Calculated properties

- NaSrIn3P4 (P-43m, No. 215), Pb replacing Na, substituted fraction x = 1/4: r2SCAN energy of substitution 2.79 eV